DFT results

Hf9C4N6 (P-1, triclinic); DFT-r2SCAN; incompressibility 241 GPa